Computed values

WC predicts that HfGeSe4 in I41/a has a DOS within ~0.4 eV of EF of 0.300 states/eV per atom.
rMS-RPBEl predicts that the neutral Ba vacancy in intermetallic BaY3Ru in No. 194 (30-atom supercell) has a DOS within ~0.4 eV of EF of 0.984 states/eV per atom.
WC predicts that the (0001) surface of MnFe4 in R-3m (8.0 Å film) has a net magnetization of 2.01 μB/atom.
DFT-LDA predicts that neutral P on the Ga site (next to 2 P and 2 Sb) in ordered GaP0.625Sb0.375 in No. 146 (32 atoms per supercell, pure elements as reference) (remark: doubtful: it includes the strain energy of another functional's geometry) has an E_f of 1.45 eV.